Computed values

## MgTiN₂ (Pmmn)
PET-OMAD-S (machine-learned potential) results
formation energy from the elements: -1.19 eV per atom

## Ti₂AgB₂ (Cmmm)
r²SCAN results
formation energy from the elements: -0.61 eV per atom

## KRbLi₂ZrTe₄ (P2)
PET-OMAD-S (machine-learned potential) results
formation energy from the elements: -0.98 eV per atom

## Zn₃In (R-3m)
PET-OMat-S (machine-learned potential) results
formation energy from the elements: 0.08 eV per atom

## MgY2N (P63/mmc)
r²SCAN results
formation energy from the elements: -0.92 eV per atom

## Sc2HfN3 (P-3m1)
HSE results
remark: doubtful: it includes the strain energy of another functional's geometry
formation energy from the elements: -2.04 eV per atom

## Cu2NiPbO4 (P2/m)
HSE results
remark: not the ground state
formation energy from the elements: -0.85 eV per atom

## BeZn₃S₄ (I-42m)
PET-OMat-S+D3(BJ) (machine-learned potential) results
formation energy from the elements: -0.94 eV per atom

## La₃ScS₄ (Cmmm)
MS-B86bl results
remark: doubtful: it includes the strain energy of another functional's geometry
formation energy from the elements: -2.03 eV per atom

## AgIn₂BiS₂ (I-4m2)
PBEsol+D3(BJ) results
remark: doubtful: it includes the strain energy of another functional's geometry
formation energy from the elements: -0.16 eV per atom

## ordered CdS₀.₅Se₀.₅ (I-42d)
HSE results
remark: doubtful: it includes the strain energy of another functional's geometry
formation energy from the elements: -0.75 eV per atom

## IrPtSn₄ (P4/mmm)
SCAN results
remark: doubtful: it includes the strain energy of another functional's geometry
formation energy from the elements: -0.45 eV per atom

## YCuInGa₄ (P4/mmm)
r²SCAN results
formation energy from the elements: -0.32 eV per atom

## ordered HfIn₀.₅Ga₀.₅ (Amm2)
DFT-LDA results
remark: doubtful: it includes the strain energy of another functional's geometry
formation energy from the elements: -0.31 eV per atom

## MgTl₂Te₄ (R-3m)
r²SCAN results
remark: doubtful: it includes the strain energy of another functional's geometry
formation energy from the elements: -0.38 eV per atom

## CdRuPdIn (F-43m)
WC results
formation energy from the elements: -0.11 eV per atom

## GaAlNP (R3m)
r²SCAN results
formation energy from the elements: -0.54 eV per atom

## Na2LaBiS4 (P2/m)
r2SCAN+D4 results
remark: doubtful: it includes the strain energy of another functional's geometry
formation energy from the elements: -1.57 eV per atom

## MoAu4 (R-3m)
GGA-PBEsol results
formation energy from the elements: 0.11 eV per atom

## SnGeCO₆ (P312)
r²SCAN results
formation energy from the elements: -0.91 eV per atom

## Ag2WS4 (I-42m)
HSE results
remark: doubtful: it includes the strain energy of another functional's geometry
formation energy from the elements: -0.34 eV per atom

## CuRh₃ (P4/mmm)
r²SCAN results
formation energy from the elements: 0.04 eV per atom

## MgZn₂Se₂Te (Imm2)
PET-OMat-S (machine-learned potential) results
formation energy from the elements: -0.76 eV per atom

## SiGeO4 (I41md)
r²SCAN results
formation energy from the elements: -2.32 eV per atom